- Ga5P4As (R3m), +3% shear strain between [0001] and [1-100]: GGA-PBE average nearest-neighbor distance ⟨dNN⟩ 2.390 Å, min. P–1NN distance 2.380 Å, maximum distance from P to its first-shell neighbors 2.409 Å